{"compound": "AsCuFeS6Sb", "space_group": "R3", "method": "HSE06", "remark": "doubtful: it includes the strain energy of another functional's geometry", "heat of formation [eV per atom]": -0.02}
{"compound": "ScRuNiGe2", "space_group": "I-4m2", "method": "SevenNet-0 (machine-learned potential)", "heat of formation [eV per atom]": -0.61}
{"compound": "Ga2In3PSb4", "space_group": "Imm2", "method": "PBEsol", "heat of formation [eV per atom]": -0.08}
{"compound": "1T-Se2Sn", "method": "AM05", "remark": "doubtful: it includes the strain energy of another functional's geometry", "heat of formation [eV per atom]": -0.38, "measured": "formation enthalpy = -124.7 kJ/mol (298 K)"}
{"compound": "Ru6CoNi3", "space_group": "P4mm", "method": "PBEsol", "heat of formation [eV per atom]": 0.16}
{"compound": "Sr5BiPO2", "space_group": "Cm", "method": "LDA", "remark": "doubtful: it includes the strain energy of another functional's geometry", "heat of formation [eV per atom]": -1.88}
{"compound": "ZrNbTi2V2Ru2", "space_group": "P-4m2", "method": "PBEsol", "heat of formation [eV per atom]": -0.24}
{"compound": "Ge3Ir2Ni2Si", "space_group": "Pm", "method": "PBEsol", "heat of formation [eV per atom]": -0.44}
{"compound": "La5Pb4", "space_group": "C2/m", "method": "r2SCAN+SOC", "remark": "doubtful: it includes the strain energy of another functional's geometry", "heat of formation [eV per atom]": -0.78, "measured": "La5Pb4 (Pnma): formation enthalpy = -621.4 kJ/mol (direct isoperibol calorimetry)"}
{"compound": "Cl2Ge3H10N2O4", "space_group": "P-1", "method": "r2SCAN+D3(BJ)", "remark": "doubtful: it includes the strain energy of another functional's geometry", "heat of formation [eV per atom]": -0.05}
{"compound": "CaOSr3", "space_group": "Pm-3m", "method": "HSE06", "remark": "doubtful: it includes the strain energy of another functional's geometry", "heat of formation [eV per atom]": -0.92}
{"compound": "CaGeO7SiTi", "space_group": "P1", "method": "MACE-MPA-0+D3(BJ) (machine-learned potential)", "heat of formation [eV per atom]": -2.87}